FeCoBi2O6 (R3) was studied in MACE-MPA-0 (machine-learned potential), where its elastic constant C44 equals 33.90 GPa, its Poisson's ratio (Hill) equals 0.289, its polycrystalline longitudinal sound velocity equals 3.864 km s⁻¹, its polycrystalline transverse sound velocity equals 2.104 km s⁻¹ and its θD from the mean sound velocity equals 297.3 K.
rutile NiF2 (P42/mnm) was studied in HSEsol, where its net magnetic moment μ equals 0.00 μ_B/atom.
Ti5S8 (C2/m) (+1.2% (001) biaxial strain) was studied in SevenNet-0 (machine-learned potential), where its total energy per atom referenced to zero strain equals 1.745 meV per atom and its average in-plane normal stress (+ tensile, − compressive) equals 1.244 GPa.
ordered Hf0.25Ti0.75O2 (Cmmm) ((010) plane strained biaxially by +1.5%, remaining dimensions unchanged) was studied in GFN1-xTB (tight binding) (remark: doubtful), where its electron effective mass m* equals 1.49 m0.
AlY2Sc2N5 (I4mm) was studied in PET-OMat-S (machine-learned potential), where its lowest optical-branch frequency at the BZ center (negative for an imaginary mode) equals -257.3 1/cm.
ordered Cd0.6Zn0.4S (R3m) was studied in PBE, where its electron effective mass m* equals 0.13 m0.
CdSrNa2Sb2 (Pmc21) was studied in PBE (remark: doubtful: the gap is so narrow that the bands may be inverted), where its electron effective mass m* equals 0.05 m0.
Within r2SCAN, SnTiBa2O6 (P4/mmm) (-1% (110) biaxial strain) is found to have an electron effective mass m* of 0.40 m0.